Computed values

Formula & Case & Functional & Remark & Activation barrier from reactants adsorbed at infinite separation [eV] \\
\hline
the reaction Me-amd* + N2H4* → HMe-amd* + NH2NH* on Ru(0001) & HMe-amd: N,N'-dimethylacetamidine, Me-amd: N,N'-dimethylacetamidinate & rev-vdW-DF2 & this method missed its lab check & 0.53 \\
the reaction CH3NC* + O* → CH2NC* + OH* on Mo(111) & - & rev-vdW-DF2 & this method missed its lab check & 1.28 \\